r²SCAN+rVV10 predicts that a neutral Al atom on C's site in H-passivated diamond(110) (lateral cell area of 1.07 nm²) has an average Al–host bond length in the topmost atomic layer of 1.97 Å, a ⟨d(Al–host)⟩, layer 5 of 2.11 Å and an average length of the Al–host bonds at a top-layer site lacking its H of 1.84 Å.